DFT results

- melt-quenched amorphous InGaZnO4 (quench rate 3 K/ps), Zn atom (bonded to 4 O; 3.43 Å from the defect) at an O vacancy holding two H (charge 0; as two H on metals; the missing O was bonded to 3 In and 1 Zn; nearest metals Zn at 1.9 Å, In at 2.2 Å, In at 2.2 Å, In at 2.3 Å and Ga at 3.1 Å): LAK on r2SCAN geometries (remark: such values missed their lab check; a learned potential made the glass) ⁶⁷Zn NMR quadrupolar coupling parameter C_Q 42.1 MHz